{"formula": "the gas-phase dissociative ionization e⁻ + Hf(NMe2)(OMe) → Hf(NMe2)⁺ + OCH3 + 2 e⁻", "xc": "ωB97M-V//ωB97X-D3(BJ)", "remark": "not checked against measurements", "thermochemical threshold energy at 0 K [eV]": 10.99}
{"formula": "dissociation of an isolated NbH3 molecule into NbH2 and H⁻ upon capture of a free electron", "xc": "PBE0-D3(BJ)//ωB97X-D3(BJ)", "remark": "not checked against measurements; a structure keeps a stray imaginary mode", "thermochemical threshold energy at 0 K [eV]": 2.04}
{"formula": "gas-phase ion-pair formation e⁻ + GaMe(NMe3) → Ga(NMe3)⁺ + CH3⁻ + e⁻", "xc": "PBE0-D3(BJ)//ωB97X-D3(BJ)", "remark": "not checked against measurements", "thermochemical threshold energy at 0 K [eV]": 7.37}
{"formula": "the gas-phase dissociative ionization e⁻ + BF(OH) → BF⁺ + OH + 2 e⁻", "xc": "B2GP-PLYP-D3(BJ)//ωB97X-D3(BJ)", "remark": "not checked against measurements", "thermochemical threshold energy at 0 K [eV]": 14.98}
{"formula": "gas-phase ion-pair formation e⁻ + Hf(NH2)(NMe2) → Hf(NMe2)⁺ + NH2⁻ + e⁻", "xc": "B2GP-PLYP-D3(BJ)//ωB97X-D3(BJ)", "remark": "not checked against measurements", "thermochemical threshold energy at 0 K [eV]": 9.62}
{"formula": "the gas-phase dissociative electron attachment e⁻ + CFI → CI + F⁻", "xc": "CCSD(T)//ωB97X-D3(BJ)", "remark": "not checked against measurements", "thermochemical threshold energy at 0 K [eV]": 1.52}
{"formula": "gas-phase dissociative electron attachment e⁻ + CuCp → Cu⁻ + Cp", "xc": "ωB97M-V//ωB97X-D3(BJ)", "remark": "not checked against measurements", "thermochemical threshold energy at 0 K [eV]": 1.29}
{"formula": "gas-phase EI fragmentation SiHF2 + e⁻ → [SiF2]⁺ + H + 2e⁻", "xc": "B2GP-PLYP-D3(BJ)//ωB97X-D3(BJ)", "remark": "not checked against measurements", "thermochemical threshold energy at 0 K [eV]": 12.39}
{"formula": "the gas-phase ion-pair formation e⁻ + SnH(NMe2)2 → SnH(NMe2)⁺ + NMe2⁻ + e⁻", "xc": "ωB97M-V//ωB97X-D3(BJ)", "remark": "not checked against measurements", "thermochemical threshold energy at 0 K [eV]": 8.22}
{"formula": "gas-phase ion-pair formation e⁻ + PGMEA → CH3OCH2CH(O)CH3⁻ + CH3CO⁺ + e⁻", "case": "parent molecule: 1-methoxy-2-propyl acetate", "xc": "r²SCAN-D4//ωB97X-D3(BJ)", "remark": "not checked against measurements", "thermochemical threshold energy at 0 K [eV]": 9.23}
{"formula": "dissociation of an isolated SiHF molecule into SiH and F⁻ upon capture of a free electron", "xc": "ωB97M-V//ωB97X-D3(BJ)", "remark": "not checked against measurements", "thermochemical threshold energy at 0 K [eV]": 2.88}
{"formula": "electron ionization of gaseous TaO(NH2) with neutral loss of TaO to leave NH2⁺ and 2 free electrons", "xc": "PBE0-D3(BJ)//ωB97X-D3(BJ)", "remark": "not checked against measurements", "thermochemical threshold energy at 0 K [eV]": 15.22}
{"formula": "the gas-phase dissociative electron attachment e⁻ + PhOMe → Ph + OCH3⁻", "case": "parent molecule: anisole", "xc": "B2GP-PLYP-D3(BJ)//ωB97X-D3(BJ)", "remark": "not checked against measurements", "thermochemical threshold energy at 0 K [eV]": 2.79}
{"formula": "gas-phase EI fragmentation GeOCl + e⁻ → [GeCl]⁺ + O + 2e⁻", "xc": "CCSD(T)//ωB97X-D3(BJ)", "remark": "not checked against measurements", "thermochemical threshold energy at 0 K [eV]": 11.44}
{"formula": "gas-phase dissociative electron attachment e⁻ + SiH2(OiPr) → SiH(OiPr) + H⁻", "xc": "r²SCAN-D4//ωB97X-D3(BJ)", "remark": "not checked against measurements", "thermochemical threshold energy at 0 K [eV]": 1.86}
{"formula": "ionizing collision of an electron with a free AlH(NiPr2) molecule producing Al(NiPr2) + H⁺ + 2e", "xc": "PBE0-D3(BJ)//ωB97X-D3(BJ)", "remark": "not checked against measurements", "thermochemical threshold energy at 0 K [eV]": 15.40}